First-principles data

Calculations on gaseous TeOCl (name: chlorooxotellurium) with ωB97M-V//ωB97X-D3(BJ) (remark: a ground state's spin is unsure) yield a Te 5p character of the added electron's orbital in the geometry-optimised anion of 56 %, an O 2p character of the added electron's orbital in the geometry-optimised anion of 37 % and a root-mean-square radius of the excess electron's orbital at the optimized anion geometry of 1.8 Å.
With ωB97M-V//ωB97X-D3(BJ), we obtain for gaseous TeBr2 (name: tellurium dibromide) a Te 5p character of the added electron's orbital in the geometry-optimised anion of 82 %, a Br 4p character of the added electron's orbital in the geometry-optimised anion of 18 % and a root-mean-square radius of the excess electron's orbital at the optimized anion geometry of 1.9 Å.